Compound  Symmetry  Case  Method  Remark  Result
low-density amorphous InGaZnO4 (5.24 g/cm³)  -  Ga atom (with a share of the trapped electrons; neighbours O at 1.86, 1.87 and 1.91 Å; nearest metal In at 2.64 Å; 2.85 Å from the defect) at interstitial H (charge -1; as a hydroxyl; nearest metals Zn at 2.7 Å, In at 2.8 Å, Ga at 2.8 Å, In at 3.0 Å and Zn at 3.1 Å)  r2SCAN meta-GGA  such values missed their lab check; a learned potential made the glass; metals trap two of the electrons, and in HSE06 such forms are almost never as stable as charge +1; includes a lasting rearrangement of the glass; the sign means little, as η is near 1  ⁷¹Ga C_Q 15.8 MHz; EFG asymmetry parameter η 0.89
alpha-quartz SiO2  P3221  Cu on Si's site, charge 0, spin 3/2, about C2 symmetry, nucleus: Cu with 4 O at 1.78 to 1.79 Å, part of the defect and with the most spin  r2SCAN on HSE06 geometries  not checked against measurements  ⁶³Cu quadrupole coupling constant CQ 5.39 MHz
CCHC(O)CHCCHC* fragmentation step giving CCHCCHCO* + CHC* on an Ru(0001) slab  -  -  RPBE//rev-vdW-DF2  not checked against measurements  ΔEr (each adsorbed species calculated separately) 0.10 eV
Ru at the symmetric Σ3 (111)[1-10] tilt GB in body-centered cubic Mo  -  Mo-site substitution, solute areal density 2.91 nm⁻²  r2SCAN + Landauer transport  this method missed its lab check on pure metals' clean boundaries; may not be converged  ΔγGB (specific resistance change from the clean GB) 0.15 fΩ m²; specific resistance (resistance × area) 0.936 fΩ m²; mean electron reflectivity 53.1 %; area-normalised Landauer conductance, G/A 0.5674 ×10¹⁵ S/m²
gas-phase dissociative ionization e⁻ + SbMe2 → SbMe + CH3⁺ + 2 e⁻  -  -  CCSD(T)//ωB97X-D3(BJ)  not checked against measurements  thermochemical reaction threshold ΔE(0 K) 12.01 eV
silicon (Si)  Fd-3m  interstitial hydrogen atom at a 30° Shockley partial dislocation, Burgers vector 1/6⟨112⟩, line along ⟨110⟩, glide plane (111), core structure: glide set, with its core atoms paired along the line, one defect per 15.4 Å of line  r2SCAN meta-GGA  this method missed its lab check  segregation energy to the dislocation for charge state +1, sign chosen so that positive means attraction 0.64 eV; segregation energy to the dislocation for charge state 0, sign chosen so that positive means attraction 0.82 eV; segregation energy to the dislocation for charge state -1, sign chosen so that positive means attraction 0.68 eV
beta-gallium oxide  C2/m  germanium on the gallium site, tetrahedrally coordinated Ga site, q = +1, defect density 1e20 cm⁻³, at 300 K, within the relaxation time approximation, without free-carrier scattering  r2SCAN + T-matrix and Boltzmann transport  this method missed its lab check on dopants that give free carriers; the defect's scattering is probably a little low  cut-off frequency below which phonon modes account for 50% of the lattice heat conduction 2.3 THz; mean free path below which phonons carry 50% of the heat 83 nm
gas-phase dissociative ionization e⁻ + WOCl4(PMe3) → WOCl4⁺ + PMe3 + 2 e⁻  -  -  B2GP-PLYP-D3(BJ)//ωB97X-D3(BJ)  not checked against measurements  thermochemical reaction threshold ΔE(0 K) 11.62 eV
isolated slab with 4 metal-atom layers built from bulk ferroelectric Pca21 HfO2 in the (001) orientation  -  uncapped clean surfaces, c-axis polar, sides named for the polarization inherited from the bulk on cutting  r2SCAN+rVV10  not checked against measurements; the film left that phase as it relaxed, and what it became depends on the search  average bond length d_avg of O coordinated to 2 metal atoms at the surface with positive polarization charge 2.02 Å; average net atomic charge (Bader) of oxygen with 2 cation neighbors at the polarization's positive face -1.28 e; average bond length d_avg of O coordinated to 3 metal atoms at the surface with positive polarization charge 2.08 Å; average net atomic charge (Bader) of oxygen with 3 cation neighbors at the polarization's positive face -1.32 e
gas-phase dissociative ionization e⁻ + In(allyl)Me2 → InMe2 + allyl⁺ + 2 e⁻  -  -  r2SCAN-D4//ωB97X-D3(BJ)  not checked against measurements  thermochemical reaction threshold ΔE(0 K) 10.10 eV
the aqueous equilibrium [Ni(H2O)6]²⁺ + C6H8N3O2⁻ ⇌ [Ni(C6H8N3O2)(H2O)3]⁺ + 3 H2O  -  ligand, in any protonation state: L-histidinate  ωB97M-V/SMD//B3LYP-D4 with 12 explicit outer waters  this method missed its lab check; the method's mean absolute error on like measurements is 1.8 log units  log10 of the stability constant at 25 °C 14.0; ΔrG° at 25 °C -79.6 kJ mol⁻¹
gas-phase dissociation Pt(MeCp)Me → PtMe + MeCp  -  -  B2GP-PLYP-D3(BJ)//ωB97X-D3(BJ)  not checked against measurements; a ground state's spin is unsure  bond dissociation energy (BDE) at 0 K 2.73 eV
neutral hydrolysis of the SiHF-Si backbond in water on an edge of the H-capped Si10 cage model of Si(100)  -  associative reaction in pure water with 3 more waters included explicitly  r2SCAN-D4/SMD//B3LYP-D4  this method missed its lab check  Gibbs free energy of the product complex relative to the separated reactants at 25 °C -55.1 kJ mol⁻¹
SiO2/4H-SiC (polar faces)  -  Si atom (bonded to 4 O at 1.59 to 1.62 Å; 4.5 Å into the amorphous SiO2 from the interface at the Si face (0001) of 4H-SiC) in a stack  PBEsol ΔSCF on HSE06 geometries  atoms' shifts narrowly missed their lab check; one small model of the interface; the frozen core made Si's shifts 12% too large in test molecules; includes this model's interface dipole  ΔEB(Si 2p) referenced to the average line position inside the 4H-SiC layer 2.16 eV; initial-state contribution to the Si 2p core-level shift relative to the mean line inside the 4H-SiC 0.61 eV; screening contribution to the Si 2p binding energy shift relative to the average in the 4H-SiC interior 1.55 eV
gas-phase abstraction Al(CH3CH(CH3)O)(CH3)2 + CH3 → Al(CH3C(CH3)O)(CH3)2 + CH4  -  -  CCSD(T)//ωB97X-D3(BJ)  -  ΔrH(298 K) -45.7 kJ mol⁻¹
β-silicon nitride  -  oxygen on the nitrogen site neighboring a vacant nitrogen site, charge -1, spin 1/2, on the N site with 3 Si at a mean 1.73 Å and the N site with 3 Si at a mean 1.74 Å, about Cs symmetry, nucleus: N with 3 Si at 1.72 to 1.74 Å, 3.77 Å from the atom with the most spin, mean of 2 alike  HSE06 hybrid DFT  -  smallest-magnitude principal value of the ¹⁴N hyperfine tensor 1.58 MHz; ¹⁴N principal hyperfine coupling constant (middle by magnitude) 1.59 MHz; A(¹⁴N) principal value (largest in magnitude) 3.24 MHz; core-polarization contribution to the ¹⁴N isotropic hyperfine coupling constant -0.43 MHz
clean wz-ZnO(10-10) surface  -  surface O atom (bonded to 2 Zn, and to Hf of the adsorbate; 0.6 Å above the adsorbate-free surface's top heavy atom) beside the adsorbed product of the step Hf(NEtMe)4 → Hf(NEtMe)3* + NEtMe*, coverage = 0.75/nm2  PBEsol ΔSCF on r2SCAN+rVV10 geometries  its lab check passed, but had no case like this; the product may have lower forms  O 1s core-electron binding energy (CEBE) from the adsorbate-free substrate's vacuum level on a scale anchored to one measured line 535.55 eV; ΔBE(O 1s) vs. the substrate peak -0.07 eV